Computed values

When the (110) surface of Sr2Ca [I4/mmm] (14.5 Å film) is calculated with HSE12, the mean density of states in a window of roughly ±0.2 eV centred on E_F is 1.004 states/eV per atom. When Sc₂InN(001) surface [#63] (4.5 Å thick film) is calculated with MS1, the mean density of states in a window of roughly ±0.2 eV centred on E_F is 0.565 states/eV per atom. When Ni₃PtAg₅ [#44] is calculated with r²SCAN, the D_calc is 11.26 g/cm3, the ⟨d_NN⟩ is 2.581 angstrom, the a is 3.877 angstrom, the unit-cell edge length b is 8.338 angstrom, the lattice constant c is 8.311 angstrom and the mean bond length at the Ni site for 12-fold coordination is 2.711 angstrom. We ran PBEsol on Ag₂GeS₃ [#9] (remark: doubtful: the gap is so narrow that the bands may be inverted) and found that its effective mass of electrons is 0.08 m₀. We ran r²SCAN on neutral antisite copper on the aluminum sublattice (CuAl) in ZrCuAl₂ [#12] (36 atoms/cell) and found that its mean density of states in a window of roughly ±0.4 eV centred on E_F is 0.385 states/eV per atom. We ran r²SCAN-L on Cu₂CdGeS₃Te(010) surface [#8] (15.8 Å thick film) and found that its calculated min. direct gap is 0.993 eV. We ran TM on a carbon substitutional on nitrogen (CN) in Zr₃GeN [#63] (sublattice concentration 1/6) (remark: doubtful: it includes the strain energy of another functional's geometry) and found that its substitution energy is 1.86 eV. We ran r²SCAN+rVV10 on Ti₂RuCoSi₂(100) surface [#31] (5.7 Å thick film) and found that its electron work function is 4.57 eV. We ran PBEsol on Co₂Ni₇ [#162] (remark: without LO-TO splitting) and found that its highest phonon wavenumber at q = 0 (without LO–TO splitting) is 283 cm⁻¹. When PbSn₄SeTe₄(100) surface [#139] (6.6 Å thick film) is calculated with SevenNet-0 (machine-learned potential), the surface formation energy is 0.30 J/m². When a neutral Si-on-Sb antisite in Sc5Si2Sb [Fmmm] (32-atom cell) is calculated with r²SCAN+SOC, the mean density of states in a window of roughly ±0.4 eV centred on E_F is 1.099 states/eV per atom. We ran SevenNet-l3i5 (machine-learned potential) on BaCaHgBi₂ [#36] and found that its volume is 35.6 Å^3/atom.